DFT (PBEsol) run on MgCuAs (I41md, #109) finished: DOS within ~0.2 eV of EF = 0.300 states/eV per atom
HISS run on ReMoPBi3 (Cm, #8) finished: DOS within ~0.2 eV of EF = 0.460 states/eV per atom
vdW-DF-cx run on γ''-NbNi3, (001) plane strained biaxially by -0.75% finished: DOS within ~0.2 eV of EF = 0.421 states/eV per atom, mean Fermi velocity ⟨vF⟩ = 4.006 10⁵ m/s
DFT (PBEsol) run on AuCuIn2Bi4 (P3m1), +0.5% biaxial strain in the (0001) plane finished: DOS within ~0.2 eV of EF = 0.498 states/eV per atom, E_strain = 0.220 meV atom⁻¹, mean in-plane normal stress in the tension-positive convention = 0.306 GPa
r2SCAN+SOC run on CaLiGa3 (I-4m2), on the lattice of CaZnGa3 finished: DOS within ~0.2 eV of EF = 0.323 states/eV per atom
r2SCAN meta-GGA run on Ti4Fe2IrRh (P4/mmm, #123) finished: DOS within ~0.2 eV of EF = 0.531 states/eV per atom, spin polarization near EF = 45.39 %, largest atomic spin magnetic moment = 1.740 Bohr magnetons
OFR2 run on NbSn2SSe5 (P3m1, #156), at 6 GPa finished: DOS within ~0.2 eV of EF = 0.249 states/eV per atom
DFT-LDA run on NiAu6 (R-3m) finished: DOS within ~0.2 eV of EF = 0.418 states/eV per atom
DFT (PBEsol) run on Hf5MoCo4 (P4/mmm, #123) finished: DOS within ~0.2 eV of EF = 0.916 states/eV per atom, spin polarization near EF = 1.28 %, largest atomic spin magnetic moment = 0.643 Bohr magnetons
AM05 run on Sc2PtCoGa4 (Amm2, #38) finished: DOS within ~0.2 eV of EF = 0.613 states/eV per atom
HSE06+D3(BJ) run on SiSe2 (P63/mmc, #194) (remark: doubtful: it relaxed to a cell whose proportions differ from the given one's by over 8%) finished: DOS within ~0.2 eV of EF = 0.194 states/eV per atom, structural energy difference relative to the I-42d form = 503.0 meV atom⁻¹
HSEsol run on LuInSn2 (P4/nmm, #129), shear strain of +1.5% between the [110] and [001] directions finished: DOS within ~0.2 eV of EF = 0.358 states/eV per atom, E_strain = 0.480 meV atom⁻¹, shear stress = 0.453 GPa
WC run on YCoC (P42/mmc) finished: DOS within ~0.2 eV of EF = 0.745 states/eV per atom, spin polarization near EF = -35.53 %, largest atomic spin magnetic moment = 0.393 Bohr magnetons
LDA (VWN) run on Ge (P6/mmm) finished: DOS within ~0.2 eV of EF = 0.408 states/eV per atom, mean Fermi velocity ⟨vF⟩ = 15.05 10⁵ m/s
rev-vdW-DF2 run on SnTiSe4 (C2/m, #12) finished: DOS within ~0.2 eV of EF = 0.365 states/eV per atom
r2SCAN+rVV10 run on Fe3Pt2 (I4/mmm), on the lattice of Fe3Co2 finished: DOS within ~0.2 eV of EF = 0.708 states/eV per atom, spin polarization near EF = -17.22 %, largest atomic spin magnetic moment = 2.748 Bohr magnetons
WC run on PbTe2 (I4/mcm, #140) finished: DOS within ~0.2 eV of EF = 0.181 states/eV per atom
HSE06 hybrid DFT run on InNbPt2 (P4/mmm, #123) finished: DOS within ~0.2 eV of EF = 0.537 states/eV per atom
DFT-LDA run on ZrTiSe4 (P2/m), -1% uniaxial strain along [010] finished: DOS within ~0.2 eV of EF = 0.256 states/eV per atom, E_strain = 0.738 meV atom⁻¹, uniaxial stress (tension positive) = -1.078 GPa
PBEsol+SOC run on Ti2MnPt2CuAl2 (P-4m2, #115) finished: DOS within ~0.2 eV of EF = 0.504 states/eV per atom
r2SCAN meta-GGA run on YbPt5 (P6/mmm, #191), uniaxial ε_[0001] = +2.4%, ε⊥ = 0 (remark: doubtful: two programs disagree under PBEsol) finished: DOS within ~0.2 eV of EF = 0.600 states/eV per atom, E_strain = 12.17 meV atom⁻¹
optPBE-vdW run on Np2Rh2In (P4/mbm, #127) finished: DOS within ~0.2 eV of EF = 2.483 states/eV per atom, spin polarization near EF = 75.03 %, largest atomic spin magnetic moment = 3.504 Bohr magnetons
DFT (PBEsol) run on LaSc3As4 (Cmmm, #65), at the lattice parameters of LaY3As4 finished: DOS within ~0.2 eV of EF = 0.138 states/eV per atom
DFT (PBEsol) run on Ti5In4 (I4/mmm) finished: DOS within ~0.2 eV of EF = 0.840 states/eV per atom
r2SCAN meta-GGA run on MnP-type MoAs, +1.5% axial strain in the [010] direction finished: DOS within ~0.2 eV of EF = 0.539 states/eV per atom, E_strain = 2.047 meV atom⁻¹, uniaxial stress (tension positive) = 2.559 GPa
r2SCAN meta-GGA run on Ca2RuPdZn (Imm2, #44) finished: DOS within ~0.2 eV of EF = 0.520 states/eV per atom
MS-PBEl run on Pd2BiTe (P-6m2, #187), +1.2% axial strain in the [1-100] direction finished: DOS within ~0.2 eV of EF = 0.511 states/eV per atom, mean Fermi velocity ⟨vF⟩ = 6.038 10⁵ m/s
DFT (PBEsol) run on HfZr2N (Immm, #71), (001) plane strained biaxially by +1.5% finished: DOS within ~0.2 eV of EF = 0.582 states/eV per atom, mean Fermi velocity ⟨vF⟩ = 3.613 10⁵ m/s, E_strain = 7.649 meV atom⁻¹, mean in-plane normal stress in the tension-positive convention = 4.689 GPa
vdW-DF3-opt1 run on Pt2Mo-type VNi2 (Immm), +3.6% biaxial strain in the (001) plane, other dimensions held finished: DOS within ~0.2 eV of EF = 0.970 states/eV per atom, mean Fermi velocity ⟨vF⟩ = 3.201 10⁵ m/s
DFT (PBEsol) run on HfPt8 (I4/mmm, #139) finished: DOS within ~0.2 eV of EF = 0.906 states/eV per atom
HSE06 hybrid DFT run on Ba2Cu2PAs (P-6m2), +3% biaxial strain in the (10-10) plane finished: DOS within ~0.2 eV of EF = 0.049 states/eV per atom
optB88-vdW run on Sc4SnSe3 (Cmmm, #65) finished: DOS within ~0.2 eV of EF = 0.495 states/eV per atom